DFT results

PET-OMat-S (machine-learned potential) run on EuP12Ru4 [Im-3], neutral Ru-on-P antisite defect, 34-atom supercell, elemental reference states finished: ΔEf = 2.4 eV
revPBE run on Co3Sn2S2 [R-3m], neutral S-on-Co antisite, 28-atom cell, from the pure elements (remark: doubtful: it includes the strain energy of another functional's geometry) finished: ΔEf = 3.4 eV
PBE+D3(BJ) run on ordered In0.75Ga0.25Te0.5Se0.5 [P3m1], neutral Te vacancy (site 1 of 2), 32-atom supercell, elemental reference states finished: ΔEf = 1.6 eV
rev-vdW-DF2 run on boron nitride [P-6m2], neutral N vacancy (site 1 of 2), supercell size: 36 atoms, chemical potential limit: B-rich finished: ΔEf = 5.3 eV
PET-OMat-S (machine-learned potential) run on ordered Hf0.25Zr0.75O2 [I-42m], neutral H interstitial defect, 24-atom supercell, elemental reference states finished: ΔEf = 1.8 eV
SevenNet-l3i5+D3(BJ) (machine-learned potential) run on MgZnO2 [P-4m2], neutral Zn vacancy, 32-atom cell, from the pure elements finished: ΔEf = 5.9 eV
MACE-MPA-0 (machine-learned potential) run on C [I41/amd], neutral C vacancy, under -1% of biaxial strain in the (001) plane, 32-atom cell, from the pure elements finished: ΔEf = 4.5 eV; vs lab value: C (graphite, P63/mmc): vacancy formation energy 7 eV (experimental estimate)
SevenNet-l3i5 (machine-learned potential) run on TaWMo2N4 [P3m1], neutral C interstitial, 32-atom cell, from the pure elements finished: ΔEf = 3.0 eV